Computed values

At the DFT-PBEsol level, YLu2Au3 (P4/mmm) (on the lattice of YSc2Au3) shows a reflectance at 589 nm of 66.47 %, a refractive index at 589 nm of 1.056, an extinction coefficient at 589 nm of 2.893, a refractive index at 193 nm of 1.706 and an extinction coefficient at 193 nm of 2.037.

According to HSE06+BSE, LuAlTa2O8 (P2) has a reflectance at 589 nm of 14.03 % and a refractive index at 589 nm of 2.198.

Experimentally, unstrained P (white, I-43m) has a refractive index of 2.144 (at 589 nm, 298 K). According to r²SCAN+D3(BJ), A7 P (R-3m) (-3% biaxial strain in the (0001) plane, other dimensions held) has a reflectance at 589 nm of 61.92 %, a refractive index at 589 nm of 4.831, an extinction coefficient at 589 nm of 4.092, a refractive index at 193 nm of 1.527 and an extinction coefficient at 193 nm of 3.397.

According to HSE06+BSE, HfGeO4 (Cmmm) (-2.4% biaxial strain in the (100) plane) has a reflectance at 589 nm of 12.43 % and a refractive index at 589 nm of 2.089.

According to HSE06+BSE, ZnTa2O6 (P42/mnm) (+0.5% biaxial strain in the (100) plane) has a reflectance at 589 nm of 16.89 % and a refractive index at 589 nm of 2.395.

At the DFT-r2SCAN level, RuCuCo (Pmm2) shows a reflectance at 589 nm of 66.23 %, a refractive index at 589 nm of 3.837, an extinction coefficient at 589 nm of 4.695, a refractive index at 193 nm of 1.166 and an extinction coefficient at 193 nm of 2.079.

At the DFT-r2SCAN level, Ta4Mo3 (I4/mmm) shows a reflectance at 589 nm of 53.75 %, a refractive index at 589 nm of 3.399, an extinction coefficient at 589 nm of 3.169, a refractive index at 193 nm of 1.198 and an extinction coefficient at 193 nm of 3.339.

At the DFT-PBEsol level, Nb2Cu3 (P4/nmm) (remark: doubtful) shows a reflectance at 589 nm of 57.27 %, a refractive index at 589 nm of 2.778 and an extinction coefficient at 589 nm of 3.425.

At the DFT-r2SCAN level, Hf3IrAg2Al3 (P-62m) (at 12 GPa) shows a reflectance at 589 nm of 50.89 %, a refractive index at 589 nm of 2.971, an extinction coefficient at 589 nm of 2.903, a refractive index at 193 nm of 2.029 and an extinction coefficient at 193 nm of 2.015.

According to WC, Ta7Ni (I4/mmm) (on the lattice of V7Ni) has a reflectance at 589 nm of 72.19 %, a refractive index at 589 nm of 3.880, an extinction coefficient at 589 nm of 5.657, a refractive index at 193 nm of 2.363 and an extinction coefficient at 193 nm of 2.816.

According to DFT-r2SCAN, Au3Al (I4/mmm) (remark: doubtful: two programs disagree under PBEsol) has a reflectance at 589 nm of 67.94 %, an extinction coefficient at 589 nm of 3.917 and a refractive index at 193 nm of 1.628.

At the rev-vdW-DF2 level, Ta3SBr7 (Cm) (-3% uniaxial strain along [010]) shows a reflectance at 589 nm of 26.42 %, a refractive index at 589 nm of 3.054, an extinction coefficient at 589 nm of 0.409, a refractive index at 193 nm of 2.620 and an extinction coefficient at 193 nm of 1.623.

At the DFT-PBEsol level, Pt5ZnAl2 (Cmmm) (on the lattice of Ni5ZnAl2) shows a reflectance at 589 nm of 55.00 %, a refractive index at 589 nm of 4.537, an extinction coefficient at 589 nm of 3.110, a refractive index at 193 nm of 1.923 and an extinction coefficient at 193 nm of 1.687.

According to DFT-HSE06, HfZr2GeO8 (I4/mmm) has a reflectance at 589 nm of 16.82 %, a refractive index at 589 nm of 2.390, an extinction coefficient at 589 nm of 0.019, a refractive index at 193 nm of 2.708 and an extinction coefficient at 193 nm of 0.587.

According to DFT-PBEsol, TiTa4W5 (P4/mmm) has a reflectance at 589 nm of 51.84 % and a refractive index at 193 nm of 1.182.

At the vdW-DF2 level, HgZnTe2 (P3m1) shows a reflectance at 589 nm of 43.13 %, a refractive index at 589 nm of 4.023, an extinction coefficient at 589 nm of 1.751, a refractive index at 193 nm of 1.119 and an extinction coefficient at 193 nm of 2.034.

According to DFT-r2SCAN, Co2NiAl3 (P4/mmm) has a reflectance at 589 nm of 46.94 %, a refractive index at 589 nm of 2.486, an extinction coefficient at 589 nm of 2.567, a refractive index at 193 nm of 2.450 and an extinction coefficient at 193 nm of 2.200.

At the HSE06+BSE level, Y3GaO6 (Cmc21) (at 5 GPa) shows a reflectance at 589 nm of 11.91 % and a refractive index at 589 nm of 2.054.

At the DFT-r2SCAN level, In5AlP3Sb3 (P3m1) shows a reflectance at 589 nm of 36.88 %, a refractive index at 589 nm of 3.940, an extinction coefficient at 589 nm of 0.751, a refractive index at 193 nm of 1.031 and an extinction coefficient at 193 nm of 2.350.

At the DFT (LDA) level, YPd5Se (P4/mmm) (+3% uniaxial strain along [001]) shows a reflectance at 589 nm of 54.98 %, a refractive index at 589 nm of 3.205, an extinction coefficient at 589 nm of 3.285, a refractive index at 193 nm of 1.351 and an extinction coefficient at 193 nm of 1.731.

According to DFT-r2SCAN, NbAg3 (P4/nmm) has a reflectance at 589 nm of 66.54 %, a refractive index at 589 nm of 2.079, an extinction coefficient at 589 nm of 3.921, a refractive index at 193 nm of 1.040 and an extinction coefficient at 193 nm of 1.770.

When GeS (Pnma) is measured, the refractive index is 3.267 (at 589 nm). According to r²SCAN+rVV10, GeS (Amm2) has a reflectance at 589 nm of 42.20 %, a refractive index at 589 nm of 4.413, an extinction coefficient at 589 nm of 1.113, a refractive index at 193 nm of 1.669 and an extinction coefficient at 193 nm of 2.267.

At the DFT (LDA) level, Y2Zn17 (R-3m) (+2.4% biaxial strain in the (0001) plane) shows a reflectance at 589 nm of 70.17 %, a refractive index at 589 nm of 3.646, a refractive index at 193 nm of 0.355 and an extinction coefficient at 193 nm of 1.993.

At the DFT-r2SCAN level, AuZn5 (F-43m) shows a reflectance at 589 nm of 75.84 %, a refractive index at 589 nm of 3.404 and an extinction coefficient at 193 nm of 1.906.